Computed values

gas-phase dissociative ionization e⁻ + Si(NH2)(NMe2) → Si(NH2) + NMe2⁺ + 2 e⁻ by PBE0-D3(BJ)//ωB97X-D3(BJ) (remark: not checked against measurements; a ground state's spin is unsure; the ion is taken intact, though it has a lower isomer) -> thermodynamic threshold energy at 0 K 12.27 eV